Q: What does DFT (PBEsol) give for a (11-20) film of RbCrVCl6 (thickness of about 9 Å, with substitution of the outermost Cl by Br)?
A: The net magnetic moment is 0.67 μB per atom.

Task: estimate the HSE06 hybrid DFT result for a sheet of monoclinic FeNiSe4 (C2/m, no. 12) (1L nanosheet).
Answer: net magnetic moment 0.34 μB per atom

Task: estimate the DFT (PBEsol) result for a sheet of CdCl2-type CoCl2 (R-3m, no. 166) (1L nanosheet).
Answer: net magnetic moment 1.00 μB per atom

Task: estimate the r2SCAN meta-GGA result for orthorhombic CoCu8 (Immm, no. 71).
Answer: net magnetic moment 0.20 μB per atom

Q: What does r2SCAN meta-GGA give for trigonal TiMn2O6 (P-31m, no. 162) (remark: not the ground state)?
A: The net magnetic moment is 0.67 μB per atom.

Q: What does BEEF-vdW give for a (100)-oriented surface of tetragonal ScCo4Sb2 (P4_2/mnm, no. 136) (slab thickness = 10.9 Å)?
A: The net magnetic moment is 0.85 μB per atom.

Task: estimate the optB86b-vdW+U result for cubic Tl2VCl6 (Fm-3m, no. 225).
Answer: net magnetic moment 0.11 μB per atom

Q: What does r2SCAN meta-GGA give for a (0001) film of MoRu2 (thickness of about 13 Å, with substitution of the outermost Ru by Co)?
A: The net magnetic moment is 0.56 μB per atom.